Simulation summary

hexagonal tungsten sulfoselenide (WSeS) in P$\bar{6}$m2, Mo$_\text{W}$ defect (next to 6 Se), on 1 of 12 sublattice sites / PET-OMat-S+D3(BJ) (machine-learned potential) / substitutional energy -0.38 eV